Computed values

1. α-cristobalite SiO2(101) with 4.9 single silanols per nm², band of the Zn-O stretch of OH bonded to Zn (mixed with the Zn-O stretch of O bonded to Si and Zn; motion of the slab's own bonds; one mode per cell) at the reacting site before the step Zn-O-H* + Hf(NMe2)4 → Zn-O-Hf(NMe2)3* + HNMe2 (earlier: ZnMe2 binds at O-H and loses Me as CH4, then H2O replaces the grafted group's Me with OH, releasing CH4), 1.6 nm² cell: GGA-PBEsol (remark: not checked against measurements; less sure, as it couples to atoms that were held; rough, from few k-points) sum of the two in-plane components of the infrared intensity per cell 0.7 km/mol
2. clean Ru(0001), band of the antisymmetric deformation of CH3 bonded to Ru and Si (mixed with the antisymmetric deformation of CH3 bonded to Si; the higher in wavenumber of 2 such; 2 modes per cell) at the reacting site before the step SiMe3* → SiMe2* + Me* (earlier: SiMe3(NMe2) dissociates at its bond to NMe2), 1.0 nm² cell: r2SCAN+rVV10 (remark: not checked against measurements) absolute IR intensity A per cell (E-field perpendicular to the surface) 1.2 km/mol
3. amorphous InGaZnO4 surface with 6.9 OH groups per nm², band of the bend of OH bonded to Ga and In (the 2nd highest in wavenumber of 4 such; one mode per cell) at the reacting site before the step O-SiH2(NEt2)* + H2O → O-SiH2(OH)* + HNEt2 (earlier: SiH2(NEt2)2 binds at O-H and loses NEt2 as HNEt2), 1.2 nm² cell: GGA-PBEsol (remark: not checked against measurements; one small patch, and a learned potential made the glass; rough, from few k-points) sum of the two in-plane components of the infrared intensity per cell 81 km/mol
4. otherwise H-terminated Si(110), band of the bend of SiH bonded to Ge and two Si (2 modes per cell) at the reacting site before the step GeH3* → GeH* + H2(g) (at two bonded surface atoms (Ge-GeH3 and Ge-H)), 1.3 nm² cell: r2SCAN+rVV10 (remark: not checked against measurements) absolute IR intensity A per cell (E-field perpendicular to the surface) 1.1 km/mol
5. Ge(001)-2×1 surface without adsorbates, band of the antisymmetric deformation of GeH3 bonded to Ge (2 modes per cell) at the reacting site after the step GeH4(g) → GeH3* + H* (at the two atoms of one dimer (bare Ge and bare Ge)), 2.6 nm² cell: GGA-PBEsol (remark: not checked against measurements; the product may have lower forms; rough, from few k-points) sum of the two in-plane components of the infrared intensity per cell 91 km/mol
6. β-Si3N4(0001) with 6.0 NH2/nm² and 6.0 NH/nm², band of the antisymmetric N-H stretch of weakly hydrogen-bonded NH2 bonded to Si (one mode per cell) at the reacting site after the step N-H* + N-Hf(NH2)3* → (N)2Hf(NH2)2* + NH3 (earlier: HfCl4 binds at N-H and loses Cl as HCl, then NH3 replaces the grafted group's Cl with NH2, releasing HCl (three times)), 1.5 nm² cell: r2SCAN+rVV10 (remark: not checked against measurements; the product may have lower forms) absolute IR intensity A per cell (E-field perpendicular to the surface) 2.4 km/mol
7. Mo(110)-(2×1)-O with O in threefold hollows at half-monolayer coverage, band of the in-plane vibration of H bonded to three Mo (the lower in wavenumber of 2 such; one mode per cell) at the reacting site after the step NH3 → NH2* + H* (NH3 dissociates at a bond to H), 1.1 nm² cell: GGA-PBEsol (remark: not checked against measurements; the product may have lower forms) absolute IR intensity A per cell (E-field perpendicular to the surface) 0.0 km/mol